Computed values

compound; system; theory; shortest C-Rh distance [Å]; Bader charge of the C solute [e]; Voronoi volume of the C solute [Å³]
interstitial C at an asymmetric Σ75 (3 -4 0)/(2 -11 10) GB in fcc Rh, 52.2°; number 3 of 141 candidate sites, most stable first, ranked by a machine-learned force field, solute areal density 0.92 nm⁻²; r²SCAN; 1.96; -0.51; 9.8